* wurtzite ZnO (P63mc), Mn on Zn's site, charge 0, spin 5/2, about C3v symmetry, nucleus: Zn with 4 O at 1.97 to 1.98 Å, 3.23 Å from the atom with the most spin, mean of 9 alike: DFT-HSE06 (remark: the isotropic part lacks core polarization) ⁶⁷Zn HFC tensor eigenvalue of least magnitude 0.37 MHz, intermediate-magnitude principal value of the ⁶⁷Zn hyperfine tensor 0.54 MHz, ⁶⁷Zn A-tensor principal value (largest by magnitude) 0.86 MHz